Relaxed structures from a DFT study of P on Te's site next to a vacancy of Zn in ZnTe (F-43m)

They can include metastable forms and reference structures, such as a clean host or a free molecule. Learned potentials proposed many of the starting structures, and made any amorphous part.

A periodic cell (PTe127Zn127, charge -3), relaxed in DD-r2SCAN (12.7% exact exchange):
255
Lattice="-12.2229 12.2229 12.2229 12.2229 -12.2229 12.2229 12.2229 12.2229 -12.2229" pbc="T T T"
Zn 12.517 9.409 -9.409
Zn 9.263 12.294 -9.22
Te 13.738 7.669 -7.669
Te 10.742 10.681 -7.705
Te 7.656 7.649 -7.649
Te 7.648 13.746 -7.644
Zn 9.222 9.21 -6.17
Zn 6.131 6.127 -6.127
Zn 12.251 6.143 -6.143
Zn 6.126 12.236 -6.119
Te 7.643 4.588 -4.588
Te 13.751 4.588 -4.587
Te 4.59 7.641 -4.587
Te 10.699 7.647 -4.598
Te 7.654 10.694 -4.599
Te 4.583 13.753 -4.581
Zn 6.101 3.059 -3.059
Zn 12.228 3.06 -3.059
Zn 3.065 6.095 -3.058
Zn 9.177 6.123 -3.071
Zn 15.289 6.106 -3.057
Zn 6.125 9.173 -3.07
Zn 12.234 9.175 -3.079
Zn 3.055 12.228 -3.053
Zn 9.17 12.23 -3.071
Zn 18.369 3.028 -3.028
Zn 6.099 15.294 -3.045
Zn 3.013 18.393 -3
Te 7.626 1.525 -1.524
Te 13.754 1.527 -1.527
Te 19.897 1.52 -1.52
Te 4.577 4.574 -1.523
Te 10.693 4.584 -1.529
Te 16.814 4.578 -1.526
Te 1.527 7.626 -1.525
Te 7.641 7.639 -1.53
Te 13.751 7.64 -1.531
Te 4.586 10.693 -1.53
Te 10.697 10.695 -1.534
Te 1.527 13.757 -1.525
Te 7.638 13.752 -1.529
Te 4.575 16.821 -1.523
Te 1.541 19.927 -1.48
Te 1.427 1.418 -1.417
Zn 3.002 2.959 -0.071
Zn 6.04 0.004 -0.004
Zn 12.22 0 0
Zn 18.385 -0.005 0.005
Zn 9.151 3.052 -0.007
Zn 15.291 3.051 0.007
Zn 0.004 6.06 0.005
Zn 6.103 6.096 -0.013
Zn 12.223 6.112 -0.002
Zn 3.054 9.154 -0.005
Zn 9.169 9.167 -0.005
Zn -0.001 12.225 0
Zn 6.11 12.225 0.001
Zn 3.047 15.302 0.012
P 1.417 -1.418 1.418
Te -1.418 1.418 1.428
Te 7.615 -1.528 1.528
Te 13.754 -1.527 1.527
Te 19.901 -1.524 1.524
Te 4.517 1.48 1.542
Te 10.688 1.525 1.528
Te 16.819 1.525 1.528
Te 1.523 4.544 1.524
Te 7.623 4.569 1.529
Te 13.751 4.583 1.53
Te -1.526 7.626 1.528
Te 4.579 7.629 1.527
Te 10.692 7.636 1.53
Te 1.526 10.691 1.527
Te 7.639 10.693 1.53
Te -1.526 13.757 1.528
Te 4.582 13.754 1.529
Te 1.527 16.83 1.528
Te -1.481 19.927 1.542
Zn 2.813 -0.295 2.814
Zn 18.374 -3.03 3.031
Zn 9.142 -0.012 3.048
Zn -0.072 2.959 3.003
Zn 6.052 3.001 3.013
Zn 3.03 6.071 3.031
Zn 9.152 6.097 3.05
Zn 0.011 15.302 3.048
Zn -3.001 18.393 3.013
Zn 6.07 -3.067 3.067
Zn 12.222 -3.055 3.055
Zn 15.291 0.005 3.055
Zn 12.217 3.053 3.056
Zn 18.35 3.058 3.066
Zn -3.059 6.095 3.066
Zn 15.274 6.117 3.067
Zn -0.006 9.154 3.056
Zn 6.105 9.156 3.052
Zn 12.217 9.168 3.069
Zn -3.054 12.228 3.056
Zn 3.054 12.223 3.055
Zn 9.171 12.216 3.069
Zn 6.116 15.28 3.067
Zn 3.066 18.375 3.067
Te 1.541 1.48 4.518
Te 7.64 -4.587 4.587
Te 13.753 -4.582 4.582
Te 4.553 -1.516 4.554
Te 10.691 -1.529 4.583
Te 16.816 -1.527 4.58
Te 7.624 1.523 4.576
Te 13.752 1.53 4.587
Te -1.524 4.574 4.578
Te 4.573 4.566 4.574
Te 10.692 4.581 4.584
Te 16.804 4.588 4.591
Te -4.588 7.641 4.591
Te 1.526 7.629 4.58
Te 7.634 7.632 4.582
Te 13.749 7.643 4.594
Te -1.531 10.693 4.587
Te 4.581 10.692 4.582
Te 10.697 10.695 4.597
Te 7.644 13.749 4.592
Te -4.582 13.753 4.584
Te 1.528 13.754 4.583
Te -1.524 16.821 4.576
Te 4.587 16.805 4.588
Zn -0.005 0.004 6.041
Zn 6.121 -6.122 6.122
Zn 12.234 -6.121 6.121
Zn 3.066 -3.067 6.071
Zn 9.165 -3.067 6.117
Zn 15.289 -3.052 6.106
Zn 6.079 -0.029 6.08
Zn 12.22 -0.001 6.111
Zn 3.013 3 6.053
Zn 9.151 3.045 6.1
Zn -3.06 3.059 6.102
Zn 15.272 3.07 6.126
Zn -6.128 6.127 6.132
Zn -0.014 6.096 6.104
Zn 6.095 6.091 6.096
Zn 12.209 6.119 6.127
Zn -3.071 9.173 6.126
Zn 3.051 9.156 6.106
Zn 9.164 9.157 6.128
Zn -6.12 12.236 6.127
Zn 0 12.225 6.111
Zn 6.12 12.211 6.121
Zn -3.046 15.294 6.1
Zn 3.066 15.28 6.117
Te 7.648 -7.649 7.649
Te 13.751 -7.643 7.643
Te 4.587 -4.587 7.641
Te 10.696 -4.591 7.645
Te 1.527 -1.528 7.616
Te 7.635 -1.528 7.635
Te 13.752 -1.529 7.64
Te -1.525 1.524 7.627
Te 4.575 1.523 7.625
Te 10.692 1.529 7.639
Te -4.589 4.588 7.644
Te 1.528 4.568 7.624
Te 7.634 4.579 7.635
Te -1.531 7.639 7.642
Te 4.581 7.632 7.636
Te 10.699 7.645 7.649
Te 1.529 10.693 7.64
Te 7.642 10.694 7.643
Te -7.645 13.746 7.649
Te 4.591 13.749 7.645
Te -1.53 13.753 7.639
Te 13.751 4.599 7.655
Te -7.65 7.65 7.657
Te -4.6 10.694 7.655
Zn 3.047 -0.012 9.143
Zn 12.325 -9.244 9.244
Zn 9.194 -6.146 9.195
Zn 6.116 -3.067 9.166
Zn 12.229 -3.069 9.172
Zn 9.162 -0.006 9.163
Zn 6.099 3.045 9.151
Zn -0.008 3.052 9.152
Zn 12.215 3.071 9.171
Zn -3.072 6.123 9.178
Zn 3.049 6.097 9.153
Zn 9.163 6.121 9.164
Zn -6.171 9.21 9.222
Zn -0.006 9.167 9.17
Zn 6.127 9.157 9.165
Zn 9.243 12.12 9.244
Zn -3.072 12.23 9.171
Zn 3.068 12.216 9.172
Zn 12.151 9.22 9.264
Zn -9.221 12.294 9.264
Te 10.702 -7.675 10.703
Te 7.644 -4.591 10.697
Te 4.582 -1.529 10.692
Te 10.695 -1.532 10.696
Te 1.527 1.525 10.689
Te 7.638 1.529 10.693
Te -1.53 4.584 10.694
Te 4.583 4.581 10.693
Te 10.698 4.596 10.698
Te -4.598 7.647 10.7
Te 1.53 7.636 10.693
Te 7.648 7.645 10.7
Te -7.705 10.681 10.743
Te -1.534 10.695 10.698
Te 4.596 10.695 10.698
Te 10.804 10.795 10.805
Zn 6.121 -6.121 12.235
Zn 3.054 -3.055 12.223
Zn 9.171 -3.069 12.23
Zn -0.001 0 12.221
Zn 6.11 -0.001 12.221
Zn -3.06 3.06 12.229
Zn 3.055 3.053 12.218
Zn 9.17 3.071 12.216
Zn -0.003 6.112 12.224
Zn 6.126 6.119 12.21
Zn 12.218 6.182 12.219
Zn -3.08 9.175 12.234
Zn 3.068 9.167 12.218
Zn 9.263 9.22 12.152
Zn 9.243 -9.244 12.326
Zn -6.144 6.143 12.252
Zn -9.41 9.409 12.517
Te 4.593 7.643 13.75
Te -7.67 7.669 13.739
Te 7.642 -7.643 13.752
Te 4.581 -4.582 13.754
Te 1.526 -1.527 13.755
Te 7.639 -1.529 13.753
Te -1.528 1.527 13.755
Te 4.586 1.53 13.753
Te -4.588 4.588 13.751
Te 1.529 4.583 13.752
Te 7.654 4.599 13.752
Te -1.532 7.64 13.752
Zn 6.105 -3.052 15.29
Zn 3.055 0.005 15.292
Zn 0.006 3.051 15.292
Zn 6.125 3.07 15.273
Zn -3.057 6.106 15.29
Zn 3.066 6.117 15.275
Te 4.579 -1.527 16.817
Te 1.527 1.525 16.82
Te -1.527 4.578 16.814
Te 4.59 4.588 16.805
Zn 3.03 -3.03 18.375
Zn 0.004 -0.005 18.386
Zn -3.029 3.028 18.37
Zn 3.065 3.058 18.351
Te 1.523 -1.524 19.902
Te -1.521 1.52 19.898

A periodic cell (PTe127Zn127, charge -1), relaxed in r2SCAN:
255
Lattice="-12.2286 12.2286 12.2286 12.2286 -12.2286 12.2286 12.2286 12.2286 -12.2286" pbc="T T T"
Zn 9.27 12.291 -9.241
Te 10.812 10.665 -7.754
Te 7.667 7.66 -7.652
Te 7.672 13.733 -7.652
Te 13.682 7.606 -7.424
Zn 9.255 9.198 -6.188
Zn 6.134 6.133 -6.126
Zn 6.139 12.226 -6.129
Zn 12.154 6.054 -5.983
Te 7.642 4.591 -4.585
Te 4.593 7.643 -4.588
Te 7.681 10.691 -4.619
Te 13.758 4.552 -4.529
Te 10.66 7.657 -4.534
Zn 6.097 3.066 -3.066
Zn 3.062 6.097 -3.062
Zn 6.137 9.175 -3.082
Zn 3.056 12.233 -3.054
Zn 9.181 12.231 -3.078
Zn 6.103 15.276 -3.085
Zn 12.22 3.026 -3.019
Zn 18.372 3.031 -3.026
Zn 9.141 6.115 -3.028
Zn 15.291 6.094 -3.013
Zn 12.221 9.175 -3.03
Te 4.519 16.812 -1.562
Te 13.759 1.506 -1.506
Te 4.573 4.568 -1.522
Te 10.686 4.577 -1.516
Te 16.828 4.565 -1.504
Te 7.618 7.643 -1.507
Te 13.752 7.639 -1.508
Te 4.592 10.697 -1.544
Te 10.684 10.709 -1.51
Te 1.533 13.774 -1.521
Te 7.636 13.764 -1.54
Zn 2.984 2.977 -0.088
Zn 6.071 0.013 0.004
Zn 12.221 -0.014 0.015
Zn 9.149 3.046 0.002
Zn 15.297 3.039 0.019
Zn 0.008 6.068 -0.001
Zn 6.087 6.095 0.003
Zn 12.218 6.105 0.011
Zn 3.055 9.16 -0.016
Zn 9.156 9.171 0.009
Zn 0.013 12.236 0.015
Zn 6.112 12.224 -0.012
Zn 3.028 15.291 0.054
Te -1.394 1.393 1.42
Te 4.519 1.47 1.533
Te 10.68 1.513 1.532
Te 16.832 1.511 1.531
Te 1.526 4.541 1.522
Te 7.609 4.554 1.533
Te 13.753 4.574 1.532
Te -1.512 7.625 1.531
Te 4.564 7.633 1.528
Te 10.681 7.634 1.532
Te 1.539 10.696 1.53
Te 7.625 10.704 1.533
Te -1.514 13.776 1.532
Te 4.58 13.752 1.53
Te -1.47 19.938 1.533
Te 7.587 -1.534 1.552
Te 1.533 16.87 1.552
Zn 18.38 -3.03 3.035
Zn 3.087 -0.283 2.98
Zn -0.063 2.958 2.988
Zn 6.059 3 3.043
Zn 3.029 6.077 3.035
Zn 9.142 6.094 3.048
Zn 6.087 9.164 3.049
Zn -3.001 18.397 3.043
Zn 0.282 21.369 2.98
Zn 12.235 -3.052 3.072
Zn 9.144 -0.009 3.064
Zn 15.299 -0.006 3.055
Zn 12.218 3.043 3.052
Zn 18.375 3.037 3.056
Zn -3.038 6.082 3.056
Zn 15.286 6.11 3.054
Zn 0.006 9.158 3.055
Zn 12.207 9.176 3.056
Zn -3.044 12.238 3.052
Zn 3.052 12.221 3.072
Zn 9.151 12.236 3.063
Zn 0.009 15.313 3.064
Zn 6.07 15.275 3.082
Zn 6.036 -2.94 3.201
Zn 2.939 18.421 3.201
Te 1.563 1.416 4.475
Te 7.599 -4.572 4.581
Te 13.755 -4.584 4.597
Te 10.688 -1.531 4.59
Te 16.825 -1.533 4.585
Te 7.638 1.533 4.601
Te 13.754 1.519 4.58
Te -1.505 4.555 4.577
Te 4.568 4.561 4.576
Te 10.693 4.579 4.573
Te 16.821 4.572 4.572
Te -4.573 7.636 4.572
Te 1.532 7.631 4.585
Te 7.614 7.631 4.567
Te 13.75 7.645 4.57
Te -1.519 10.703 4.58
Te 4.583 10.701 4.597
Te 10.683 10.709 4.578
Te 1.53 13.769 4.59
Te 7.632 13.774 4.594
Te -1.534 16.818 4.601
Te 4.571 16.858 4.581
Te 4.622 -1.454 4.805
Zn 3.03 2.973 6.041
Zn 6.115 -6.116 6.149
Zn 12.233 -6.12 6.134
Zn 9.158 -3.058 6.122
Zn 15.296 -3.053 6.116
Zn 0.021 -0.021 6.058
Zn 12.225 -0.002 6.118
Zn -3.049 3.048 6.098
Zn 9.17 3.064 6.116
Zn 15.284 3.056 6.1
Zn 0.002 6.089 6.1
Zn 6.094 6.094 6.103
Zn 12.216 6.12 6.094
Zn -3.057 9.172 6.1
Zn 3.052 9.161 6.116
Zn 9.132 9.175 6.09
Zn 0.001 12.232 6.118
Zn 6.119 12.224 6.134
Zn -3.064 15.286 6.116
Zn 3.058 15.299 6.122
Zn 3.062 -3.063 6.213
Zn 6.174 0.074 6.246
Te 10.688 -4.589 7.647
Te 13.756 -1.527 7.647
Te -1.512 1.511 7.617
Te 10.704 1.534 7.649
Te 16.812 1.519 7.627
Te 1.537 4.547 7.61
Te -4.588 4.587 7.637
Te 7.637 4.586 7.644
Te 13.753 4.589 7.625
Te -1.52 7.645 7.627
Te 4.585 7.635 7.641
Te 10.662 7.635 7.589
Te -4.589 10.704 7.625
Te 1.527 10.701 7.647
Te -1.535 13.753 7.649
Te 4.589 13.768 7.647
Te 7.645 -7.646 7.658
Te 4.602 -4.603 7.704
Te 1.511 -1.512 7.687
Te 7.676 -1.53 7.7
Te 4.571 1.568 7.694
Te 7.653 10.707 7.651
Zn -3.049 6.125 9.143
Zn 3.053 6.091 9.147
Zn 15.256 6.178 9.118
Zn -6.178 9.201 9.118
Zn 12.069 9.249 9.131
Zn 9.197 -6.144 9.203
Zn 6.134 -3.063 9.216
Zn 12.23 -3.067 9.174
Zn 3.053 0.007 9.199
Zn 9.202 0.008 9.209
Zn -0.003 3.047 9.151
Zn 6.113 3.087 9.201
Zn 12.227 3.072 9.173
Zn 9.162 6.131 9.163
Zn -0.006 9.172 9.175
Zn 6.13 9.166 9.166
Zn 9.251 12.147 9.244
Zn -3.073 12.229 9.173
Zn 3.067 12.226 9.174
Te 13.668 7.667 10.596
Te -7.667 10.788 10.596
Te 10.712 -7.681 10.706
Te 7.662 -4.601 10.724
Te 13.755 -4.6 10.695
Te 4.589 -1.524 10.721
Te 10.722 -1.531 10.723
Te 1.519 1.544 10.718
Te 7.651 1.542 10.712
Te -1.536 4.592 10.688
Te 4.585 4.61 10.722
Te 10.706 4.605 10.695
Te 1.531 7.636 10.685
Te -4.584 7.709 10.666
Te 7.66 7.655 10.706
Te -1.546 10.695 10.708
Te 4.599 10.701 10.695
Te 7.68 13.745 10.706
Te -4.605 13.75 10.695
Te 10.83 10.787 10.793
Te -10.788 13.626 10.793
Zn -5.828 5.828 11.894
Zn -9.581 9.58 11.869
Zn 9.251 9.244 12.141
Zn 3.058 -3.058 12.243
Zn 9.189 -3.069 12.247
Zn -0.008 0.007 12.238
Zn 6.123 0.009 12.239
Zn -3.051 3.051 12.218
Zn 3.057 3.071 12.237
Zn 9.182 3.079 12.23
Zn 0.003 6.116 12.217
Zn 6.133 6.141 12.232
Zn 12.215 6.157 12.233
Zn 3.067 9.173 12.213
Zn 6.16 12.219 12.228
Zn 9.264 -9.265 12.31
Zn 6.139 -6.14 12.253
Zn -3.064 9.2 12.282
Te 7.672 -7.673 13.756
Te 4.593 -4.594 13.758
Te 1.522 -1.523 13.762
Te 7.654 -1.526 13.76
Te -1.541 1.54 13.765
Te 4.594 1.547 13.761
Te -4.592 4.591 13.79
Te 1.524 4.603 13.762
Te 7.674 4.619 13.762
Te -1.525 7.648 13.758
Te 4.595 7.664 13.756
Te 1.532 10.689 13.759
Te 7.687 10.702 13.751
Te -8.199 8.198 14.036
P -10.037 10.036 14.082
Zn 6.118 -3.058 15.283
Zn 3.052 0.02 15.284
Zn -0.008 3.077 15.291
Zn 6.133 3.086 15.277
Zn 3.064 6.141 15.278
Zn -3.047 6.158 15.311
Te 4.583 -1.523 16.799
Te 1.519 1.545 16.807
Te 7.649 1.535 16.802
Te -1.546 4.596 16.823
Te 4.597 4.614 16.796
Zn 6.12 -6.121 18.316
Zn 3.017 -3.018 18.326
Zn 6.108 0.012 18.322
Zn 3.053 3.096 18.319
Zn -0.016 0.015 18.35
Zn -3.045 3.044 18.377
Te 4.577 -4.577 19.819
Te 4.593 1.566 19.818
Te 1.51 -1.511 19.861
Te -1.527 1.526 19.894
Te 1.521 4.575 19.88
Zn 2.979 0.159 21.36
Zn 0.081 2.977 21.473

A periodic cell (PTe127Zn127, charge -2, net moment 1 μB), relaxed in r2SCAN:
255
Lattice="-12.2286 12.2286 12.2286 12.2286 -12.2286 12.2286 12.2286 12.2286 -12.2286" pbc="T T T"
Zn 12.356 9.321 -9.321
Zn 9.234 12.316 -9.231
Te 7.651 7.652 -7.651
Te 13.743 7.667 -7.667
Te 10.721 10.704 -7.696
Te 7.645 13.756 -7.645
Zn 9.209 9.195 -6.158
Zn 6.126 6.125 -6.124
Zn 12.245 6.133 -6.133
Zn 6.122 12.237 -6.121
Te 7.646 4.589 -4.589
Te 13.758 4.589 -4.589
Te 4.589 7.645 -4.589
Te 10.704 7.649 -4.595
Te 7.656 10.698 -4.601
Te 4.584 13.759 -4.583
Zn 6.104 3.061 -3.061
Zn 12.231 3.059 -3.059
Zn 3.061 6.102 -3.062
Zn 9.177 6.122 -3.067
Zn 15.296 6.109 -3.056
Zn 6.125 9.175 -3.07
Zn 12.236 9.176 -3.07
Zn 3.056 12.231 -3.055
Zn 9.175 12.233 -3.069
Zn 6.106 15.296 -3.051
Zn 18.378 3.03 -3.03
Zn 3.033 18.387 -3.019
Te 7.628 1.524 -1.524
Te 13.759 1.529 -1.529
Te 19.91 1.518 -1.518
Te 4.583 4.583 -1.527
Te 10.697 4.585 -1.529
Te 16.824 4.579 -1.528
Te 1.527 7.633 -1.527
Te 7.645 7.643 -1.53
Te 13.758 7.642 -1.531
Te 4.589 10.698 -1.532
Te 10.702 10.701 -1.532
Te 1.527 13.761 -1.526
Te 7.643 13.758 -1.531
Te 4.579 16.824 -1.524
Te 1.524 19.925 -1.507
Te 1.44 1.404 -1.404
Zn 2.997 2.994 -0.087
Zn 6.064 -0.002 0.002
Zn 12.228 0 0
Zn 18.383 -0.002 0.002
Zn 9.158 3.052 -0.004
Zn 15.296 3.054 0.004
Zn 0.002 6.074 0.002
Zn 6.107 6.106 -0.009
Zn 12.228 6.114 -0.001
Zn 3.055 9.162 -0.006
Zn 9.172 9.172 -0.003
Zn 0 12.228 0
Zn 6.114 12.229 0
Zn 3.052 15.299 0.008
Zn 0.001 18.392 0.002
Te -1.404 1.404 1.441
Te 7.626 -1.529 1.529
Te 13.76 -1.529 1.529
Te 19.903 -1.524 1.524
Te 4.532 1.507 1.525
Te 10.695 1.526 1.528
Te 16.824 1.527 1.528
Te 1.523 4.554 1.524
Te 7.627 4.572 1.53
Te 13.758 4.585 1.529
Te -1.528 7.633 1.528
Te 4.581 7.636 1.528
Te 10.696 7.639 1.531
Te 1.528 10.697 1.529
Te 7.643 10.7 1.53
Te -1.527 13.761 1.528
Te 4.586 13.759 1.531
Te 1.528 16.831 1.529
Te -1.508 19.925 1.525
P 1.719 -1.719 1.719
Zn 2.907 -0.128 2.908
Zn 18.371 -3.033 3.034
Zn -0.088 2.994 2.998
Zn 6.069 3.019 3.034
Zn 3.033 6.086 3.033
Zn -3.019 18.387 3.034
Zn 6.087 -3.063 3.063
Zn 12.23 -3.059 3.06
Zn 9.157 -0.008 3.053
Zn 15.295 0.006 3.056
Zn 12.225 3.055 3.057
Zn 18.354 3.062 3.062
Zn -3.062 6.102 3.062
Zn 9.158 6.103 3.053
Zn 15.283 6.119 3.065
Zn -0.007 9.162 3.056
Zn 6.109 9.164 3.055
Zn 12.222 9.173 3.067
Zn -3.056 12.231 3.057
Zn 3.059 12.226 3.06
Zn 9.174 12.224 3.068
Zn 0.008 15.299 3.053
Zn 6.119 15.285 3.068
Zn 3.062 18.37 3.063
Te 1.524 1.507 4.533
Te 7.639 -4.587 4.587
Te 13.756 -4.59 4.59
Te 4.561 -1.515 4.562
Te 10.697 -1.53 4.587
Te 16.82 -1.528 4.582
Te 7.632 1.524 4.58
Te 13.758 1.532 4.589
Te -1.528 4.583 4.584
Te 4.576 4.577 4.577
Te 10.698 4.583 4.585
Te 16.812 4.589 4.59
Te -4.59 7.644 4.59
Te 1.527 7.637 4.582
Te 7.639 7.639 4.584
Te 13.756 7.647 4.592
Te -1.533 10.698 4.589
Te 4.589 10.7 4.59
Te 10.701 10.701 4.596
Te -4.584 13.759 4.585
Te 1.53 13.759 4.587
Te 7.649 13.757 4.596
Te -1.525 16.824 4.58
Te 4.586 16.817 4.587
Zn 6.124 -6.125 6.125
Zn 12.239 -6.131 6.131
Zn 3.062 -3.063 6.088
Zn 9.172 -3.068 6.12
Zn 15.292 -3.055 6.109
Zn 0.001 -0.002 6.065
Zn 6.095 -0.017 6.096
Zn 12.227 0 6.115
Zn 3.033 3.019 6.07
Zn -3.062 3.062 6.105
Zn 9.161 3.051 6.107
Zn 15.281 3.07 6.126
Zn -6.125 6.125 6.127
Zn -0.009 6.106 6.108
Zn 6.103 6.102 6.104
Zn 12.219 6.121 6.123
Zn -3.07 9.175 6.126
Zn 3.054 9.164 6.109
Zn 9.166 9.167 6.127
Zn -6.122 12.237 6.123
Zn -0.001 12.229 6.115
Zn 6.13 12.217 6.131
Zn -3.052 15.296 6.107
Zn 3.067 15.284 6.12
Te 4.586 -4.587 7.64
Te 10.7 -4.596 7.65
Te 1.528 -1.529 7.627
Te 7.638 -1.53 7.64
Te 13.757 -1.53 7.644
Te -1.525 1.525 7.629
Te 4.579 1.524 7.633
Te 10.698 1.531 7.644
Te -4.59 4.59 7.647
Te 1.53 4.572 7.628
Te 7.639 4.582 7.64
Te -1.531 7.644 7.645
Te 4.583 7.639 7.639
Te 10.7 7.645 7.646
Te 1.529 10.699 7.643
Te -7.646 13.756 7.646
Te -1.532 13.758 7.643
Te 4.595 13.757 7.65
Te 7.651 -7.652 7.652
Te 13.753 -7.659 7.659
Te 13.758 4.601 7.657
Te -7.652 7.652 7.652
Te -4.602 10.698 7.657
Te 7.659 10.703 7.659
Zn 9.198 -6.15 9.199
Zn 6.119 -3.068 9.173
Zn 12.232 -3.068 9.175
Zn 3.052 -0.008 9.159
Zn 9.168 -0.003 9.17
Zn -0.005 3.053 9.159
Zn 6.106 3.051 9.162
Zn 12.223 3.07 9.176
Zn -3.068 6.122 9.178
Zn 3.053 6.103 9.159
Zn 9.167 6.124 9.167
Zn -6.159 9.195 9.21
Zn -0.003 9.172 9.173
Zn 6.126 9.167 9.167
Zn 12.141 9.231 9.235
Zn -3.07 12.233 9.176
Zn 3.067 12.224 9.175
Zn -9.232 12.316 9.235
Zn 12.321 -9.259 9.259
Zn 9.258 12.136 9.259
Te 10.71 -7.682 10.711
Te 7.649 -4.596 10.7
Te 4.586 -1.53 10.698
Te 10.699 -1.532 10.7
Te 1.527 1.526 10.696
Te 7.643 1.531 10.699
Te -1.53 4.586 10.698
Te 4.584 4.584 10.699
Te 10.704 4.6 10.705
Te -4.596 7.649 10.705
Te 1.53 7.64 10.697
Te 7.645 7.645 10.701
Te -7.697 10.704 10.722
Te -1.533 10.701 10.703
Te 4.595 10.701 10.702
Te 10.824 10.788 10.825
Zn 9.234 9.231 12.142
Zn 6.13 -6.131 12.24
Zn 3.059 -3.059 12.231
Zn 9.174 -3.068 12.233
Zn -0.001 0 12.229
Zn 6.114 0 12.228
Zn -3.06 3.06 12.232
Zn 3.056 3.056 12.226
Zn 9.175 3.07 12.224
Zn -6.134 6.133 12.246
Zn -0.002 6.114 12.229
Zn 6.122 6.121 12.22
Zn -3.071 9.176 12.237
Zn 3.066 9.173 12.223
Zn 9.258 -9.259 12.322
Zn -9.322 9.321 12.357
Te -7.668 7.667 13.744
Te 7.658 -7.659 13.754
Te 4.589 -4.59 13.757
Te 1.528 -1.529 13.761
Te 7.642 -1.53 13.758
Te -1.53 1.529 13.76
Te 4.588 1.532 13.759
Te -4.59 4.589 13.76
Te 1.528 4.586 13.759
Te 7.656 4.601 13.759
Te -1.531 7.642 13.759
Te 4.591 7.647 13.757
Zn 6.108 -3.055 15.293
Zn 3.055 0.006 15.296
Zn 0.003 3.054 15.297
Zn 6.125 3.07 15.282
Zn -3.057 6.109 15.297
Zn 3.064 6.12 15.284
Te 4.581 -1.528 16.821
Te 1.527 1.527 16.825
Te -1.529 4.579 16.825
Te 4.589 4.589 16.813
Zn 3.033 -3.033 18.372
Zn 0.002 -0.002 18.383
Zn -3.031 3.03 18.379
Zn 3.061 3.062 18.355
Te 1.523 -1.524 19.903
Te -1.519 1.518 19.91
